Calculated properties

crystal	case	method	remark	result
aqueous cleavage of the Si-O bond of Si(OSi(OH)3)2(OH)-OSi(OH)3 (a cluster model of SiO2) by water (helped by H3PO4)	3 additional explicit water molecules, 1 M etchant, associative mechanism	LC-ωPBE-D3(BJ)/SMD//B3LYP-D4	this method missed its lab check; in ωB97M-V/SMD it lies below a neighboring minimum, so is no barrier from that side	ΔG‡(TS2, H transfer) measured from the separated reactants at 25 °C 57.2 kJ mol⁻¹
Rh thermal ALD on Rh(111) with an (EtCp)Rh(cod)–(CH3)3CNH2 pulse sequence	doses: 10 Pa for 2 s then 100 Pa for 10 s, with 5 s purges, cod: 1,5-cyclooctadiene	a mean-field microkinetic model on RPBE//rev-vdW-DF2 (worse than guessing on published processes)	this model missed its lab check; the model has no sink for the precursor's carbon, so any that stays limits growth; no growth of Rh, with solid C favoured; that may be false, as this functional puts deposition too far uphill	net Rh growth per cycle at 300 °C 0.00 atoms/nm²
reaction CoCp2(g) + Si2H6(g) → CoSi2(s) + 5 C2H2(g) + 3 H2(g)	-	ωB97M(2) with measured sublimation enthalpies and rev-vdW-DF2's formation energy of the solid	the same calculation in ωB97M-V missed its lab check	ΔH_298K for the reaction 8.31 eV
amorphous 3:1:1 indium-gallium-zinc oxide	O atom (bonded to 1 In, 2 Ga and 1 Zn at 1.86 to 2.50 Å), pristine structure from quench run 8	r²SCAN	such values missed their lab check; a learned potential made the glass	oxygen-17 quadrupolar coupling C_Q 2.74 MHz; quadrupole asymmetry parameter η 0.69
[Ga(C10H13N2O8)(H2O)] dissolved in water	octahedral, singlet, ligand bound by 2 amine N and 3 carboxyl O, protonated at carboxyl O; ligand, in any protonation state: ethylenediaminetetraacetate	ωB97M-V/SMD//B3LYP-D4 with no outer waters	-	WBI(Ga–O_carboxyl) 0.45; lowest Ga–N_amine Wiberg bond index 0.33; highest Ga–amine N Wiberg bond index to the ligand 0.35; Ga–O(water) Wiberg bond order 0.41
Cl solute atom at a CSL interface of Cu(111) and W(110)	1 solute per 1.11 nm², 10:8 surface unit cell match, twist angle 5.3°, W strain -0.3% and -2.3%	PBEsol	the same calculation in r2SCAN missed its lab check; an idealized interface, with no sites tried inside the W; the conductor would break within itself first	solute-induced change in the work of separation per solute atom in the Rice-Wang model, solute on the Cu side after fracture (negative = embrittling) -3.31 eV
bare (-111) surface of monoclinic ZrO2	C atom (in C4H9S; bonded to 2 H and 2 C; 2.5 Å above the adsorbate-free surface's top heavy atom) of reacted BuSH (split into C4H9S (on Zr) and H (on O)), adsorption density 0.75 nm⁻²	r2SCAN on r2SCAN+rVV10 geometries	other products may be lower	Bader charge on C in the ground state 0.07 e; atoms-in-molecules (AIM) charge on C with the core vacancy present and its charge counted -1.03 e; number of electrons gained by the adsorbate on core-hole formation from Bader analysis, which overestimates the charge transfer 0.17
C_i near the interface of nitrided SiO2 with polar-face 4H-SiC	5.5 Å into the amorphous SiO2 from interface 1, the Si face, (0001), of 4H-SiC against nitrided SiO2, bonded to 1 O + 1 Si at charge +2, bonded to 1 O + 2 Si at charge -1	HSE06	one site in one model; a metastable level; includes a wider rearrangement of the stack; this method missed its lab check; includes rebonding	fixed-geometry +1 → 0 level above the valence-band edge of 4H-SiC 2.75 eV; lattice relaxation energy following the vertical +1 → 0 transition 2.62 eV; configuration-coordinate difference ΔQ between the +1 and 0 charge states 9.6 amu^½ Å